Dissolved Ta in Al3Sc [Pm-3m] (rich limits set by the pure elements or spontaneous vacancies, ignoring other compounds) was studied in PBEsol on r2SCAN geometries (remark: the same calculation in r2SCAN missed its lab check; this route is in doubt), where its activation energy for Al-vacancy-mediated diffusion at equilibrium under Al-rich conditions, referenced to the most stable site equals 4.94 eV and its equilibrium activation energy Q for diffusion via Al vacancies in the Sc-rich limit, measured from its lowest-energy site equals 2.28 eV. Solute Ir atoms in CuAl2 [I4/mcm, No. 140] (element-rich limits at μi = μi(pure element) or where a vacancy formation energy reaches zero, other compounds neglected) was studied in r²SCAN (remark: this method missed its lab check; this route is in doubt), where its equilibrium activation energy Q for diffusion via Al vacancies in the Cu-rich limit, measured from its lowest-energy site equals 2.95 eV and its activation energy for Al-vacancy-mediated diffusion at equilibrium under Al-rich conditions, referenced to the most stable site equals 3.92 eV.